{"formula": "ZrO₂(1̄11) (monoclinic, clean surface)", "case": "surface Zr atom (bonded to 6 O, and to N of the adsorbate; 1.3 Å below the adsorbate-free surface's top heavy atom) beside intact adsorbed pyridine, at a coverage of 0.75/nm²", "xc": "r2SCAN ΔSCF on r2SCAN+rVV10 geometries", "remark": "its lab check passed, but had no case like this; its calibration, in a metal, may not carry over; less sure for a transition metal in a compound", "core-level Zr 3d5/2 binding energy (from the vacuum level of the adsorbate-free surface, calibrated to one measured line) [eV]": 186.72}
{"formula": "β-Si₃N₄ (0001) with surface densities of 6.0 nm⁻² for NH₂ and 6.0 nm⁻² for NH", "case": "Zr atom (in C6H18N3Zr; bonded to 3 N, and to 2 N of the surface) of the adsorbed product of the step N-H* + Zr(NMe2)4 → N-Zr(NMe2)3* + HNMe2, at a coverage of 0.67/nm²", "xc": "r2SCAN ΔSCF on r2SCAN+rVV10 geometries", "remark": "its lab check passed, but had no case like this; its calibration, in a metal, may not carry over; the product may have lower forms; less sure for a transition metal in a compound", "core-level Zr 3d5/2 binding energy (from the vacuum level of the adsorbate-free surface, calibrated to one measured line) [eV]": 184.18}
{"formula": "bare α-Al2O3(0001)", "case": "Zr atom (bonded to 4 Cl, and to 3 O of the surface) of intact adsorbed ZrCl4, coverage 0.73 per nm²", "xc": "HSE06 ΔSCF on r2SCAN+rVV10 geometries", "remark": "its lab check passed, but had no case like this; its calibration, in a metal, may not carry over; less sure, as electrons probably drifted into a level that the hole pulls down; less sure for a transition metal in a compound", "core-level Zr 3d5/2 binding energy (from the vacuum level of the adsorbate-free surface, calibrated to one measured line) [eV]": 188.03}
{"formula": "Si(100)(2×1) with 0.5 ML OH and 0.5 ML H paired on each dimer, with OH confined to one side of the row", "case": "Zr atom (bonded to 4 N, and to O of the surface) of intact adsorbed Zr(NMe2)4, at a coverage of 0.85/nm²", "xc": "PBEsol ΔSCF on r2SCAN+rVV10 geometries", "remark": "its lab check passed, but had no case like this; its calibration, in a metal, may not carry over; at best metastable, as a reacted form is lower; less sure for a transition metal in a compound", "core-level Zr 3d5/2 binding energy (from the vacuum level of the adsorbate-free surface, calibrated to one measured line) [eV]": 184.42}
{"formula": "HfO₂(1̄11) (monoclinic, clean surface)", "case": "Zr atom (bonded to 4 Cl, and to 2 O of the surface) of intact adsorbed ZrCl4, at a coverage of 0.76/nm²", "xc": "HSE06 ΔSCF on r2SCAN+rVV10 geometries", "remark": "its lab check passed, but had no case like this; partly dissociated, with a bond stretched by over 18%; its calibration, in a metal, may not carry over; less sure for a transition metal in a compound", "core-level Zr 3d5/2 binding energy (from the vacuum level of the adsorbate-free surface, calibrated to one measured line) [eV]": 187.58}
{"formula": "dimerized (100) surface of Si₀.₅Ge₀.₅ with (2×1) periodicity and one hydrogen atom adsorbed on each dimer atom", "case": "Zr atom (in C6H18N3Zr; bonded to 3 N, and to Si of the surface) of the adsorbed product of the step Si-H* + Zr(NMe2)4 → Si-Zr(NMe2)3* + HNMe2, at a coverage of 0.82/nm²", "xc": "PBEsol ΔSCF on r2SCAN+rVV10 geometries", "remark": "its lab check passed, but had no case like this; one random arrangement of the alloy; its calibration, in a metal, may not carry over; the product may have lower forms; less sure for a transition metal in a compound", "core-level Zr 3d5/2 binding energy (from the vacuum level of the adsorbate-free surface, calibrated to one measured line) [eV]": 184.78}
{"formula": "α-cristobalite SiO₂(101) with 4.9 Q³ silanols/nm²", "case": "Zr atom (in C7H13N2Zr; bonded to 2 N and 5 C, and to O of the surface) of the adsorbed product of the step O-Zr(C5H5)(NMe2)2* + NH3 → O-Zr(C5H5)(NH2)(NMe2)* + HNMe2 (earlier: ZrCp(NMe2)3 binds at O-H and loses NMe2 as HNMe2), at a coverage of 0.61/nm²", "xc": "r2SCAN ΔSCF on r2SCAN+rVV10 geometries", "remark": "its lab check passed, but had no case like this; its calibration, in a metal, may not carry over; the product may have lower forms; less sure for a transition metal in a compound", "core-level Zr 3d5/2 binding energy (from the vacuum level of the adsorbate-free surface, calibrated to one measured line) [eV]": 186.51}
{"formula": "pristine iridium (111) substrate", "case": "Zr atom (bonded to 4 Cl, and to 2 Ir of the surface) of intact adsorbed ZrCl4, at a coverage of 0.98/nm²", "xc": "r2SCAN ΔSCF on r2SCAN+rVV10 geometries", "remark": "its lab check passed, but had no case like this; its calibration, in a metal, may not carry over; less sure for a transition metal in a compound", "core-level Zr 3d5/2 binding energy (from the Fermi level, calibrated to one measured line) [eV]": 180.46}
{"formula": "bare Ru(0001)", "case": "Zr atom (bonded to 4 Cl, and to Ru of the surface) of intact adsorbed ZrCl4, coverage 0.99 per nm²", "xc": "PBEsol ΔSCF on r2SCAN+rVV10 geometries", "remark": "its lab check passed, but had no case like this; its calibration, in a metal, may not carry over; less sure for a transition metal in a compound", "core-level Zr 3d5/2 binding energy (from the Fermi level, calibrated to one measured line) [eV]": 179.94}
{"formula": "bare CoSi2(111), ending in a Si-Co-Si trilayer", "case": "Zr atom (in Cl3Zr; bonded to 3 Cl, and to 4 Si and 3 Co of the surface) of reacted ZrCl4 (split into Cl3Zr (on Co and Si) and Cl (on Co and Si)), coverage 0.91 per nm²", "xc": "r2SCAN ΔSCF on r2SCAN+rVV10 geometries", "remark": "its lab check passed, but had no case like this; its calibration, in a metal, may not carry over; other products may be lower; less sure for a transition metal in a compound", "core-level Zr 3d5/2 binding energy (from the Fermi level, calibrated to one measured line) [eV]": 180.24}
{"formula": "(0001) face of AlN with three quarters of its outermost aluminum atoms bound to NH₂ and the remainder to NH₃", "case": "Zr atom (bonded to 4 Cl, and to 3 N of the surface) of intact adsorbed ZrCl4, at a coverage of 1.00/nm²", "xc": "PBEsol ΔSCF on r2SCAN+rVV10 geometries", "remark": "its lab check passed, but had no case like this; the slab has an unscreened polarization field; the slab's own field lowers the top's lines by roughly 0.55 eV against the substrate's; its calibration, in a metal, may not carry over; less sure for a transition metal in a compound", "core-level Zr 3d5/2 binding energy (from the vacuum level of the adsorbate-free surface, calibrated to one measured line) [eV]": 185.07}
{"formula": "amorphous InGaZnO₄ surface with OH at an areal density of 6.9 nm⁻²", "case": "Zr atom (in C11H24N3Zr; bonded to 3 N and 5 C, and to O of the surface) of reacted ZrCp(NMe2)3 (turned into C11H24N3Zr (with H from the slab, on Ga and O)), at a coverage of 0.86/nm²", "xc": "PBEsol ΔSCF on r2SCAN+rVV10 geometries", "remark": "its lab check passed, but had no case like this; one small patch, and a learned potential made the glass; the surface is metastable, as it has a lower form; its calibration, in a metal, may not carry over; other products may be lower; less sure for a transition metal in a compound", "core-level Zr 3d5/2 binding energy (from the vacuum level of the adsorbate-free surface, calibrated to one measured line) [eV]": 186.15}
{"formula": "hydroxylated wurtzite ZnO(0001), with 5.6 bridging OH per nm²", "case": "Zr atom (in C6H18N3Zr; bonded to 3 N, and to 2 O of the surface) of the adsorbed product of the step O-H* + Zr(NMe2)4 → O-Zr(NMe2)3* + HNMe2, coverage 0.92 per nm²", "xc": "r2SCAN ΔSCF on r2SCAN+rVV10 geometries", "remark": "its lab check passed, but had no case like this; the slab has an unscreened polarization field; the slab's own field lowers the top's lines by roughly 0.2 eV against the substrate's; its calibration, in a metal, may not carry over; the product may have lower forms; less sure for a transition metal in a compound", "core-level Zr 3d5/2 binding energy (from the vacuum level of the adsorbate-free surface, calibrated to one measured line) [eV]": 183.74}
{"formula": "bare NiAl(110)", "case": "Zr atom (bonded to 4 N, and to Ni of the surface) of intact adsorbed Zr(NMe2)4, coverage 1.08 per nm²", "xc": "RPBE ΔSCF on r2SCAN+rVV10 geometries", "remark": "its lab check passed, but had no case like this; its calibration, in a metal, may not carry over; less sure for a transition metal in a compound", "core-level Zr 3d5/2 binding energy (from the Fermi level, calibrated to one measured line) [eV]": 180.20}